First-principles data

Compound; System; Functional; Remark; Result
Ir(PF3)2 adsorbate on IrSi(011) with Si termination, indexed with axes b < a < c; -; r2SCAN+rVV10//rev-vdW-DF2; the same calculation in rev-vdW-DF2 missed its lab check; energy of formation from Ir(s), HF(g), PH3(g) and H2(g) -6.49 eV
amorphous In-Zn oxide (In:Zn = 1:2); "O atom (bonded to 4 In; 3.50 Å from the defect) at interstitial H (charge -1; as a hydroxyl; nearest metals Zn at 2.4 Å, In at 2.4 Å, In at 2.8 Å, Zn at 3.0 Å and In at 3.0 Å)"; r²SCAN; "such values missed their lab check; a learned potential made the glass; it may ionize in a larger cell; metals trap two of the electrons, and in HSE06 such forms are almost never as stable as charge +1"; "¹⁷O quadrupole coupling constant (C_Q) -2.29 MHz; electric-field-gradient (EFG) asymmetry η 0.11"